Simulation summary

At the HSE06 on r²SCAN geometries level, the stacking fault denoted (3,3) in Zhdanov's notation, lying in the (0001) plane of SiC in P63mc, No. 186 (4H polytype, Zhdanov notation read towards the Si face) (remark: not checked against measurements) shows a planar fault energy of 1.7 mJ/m².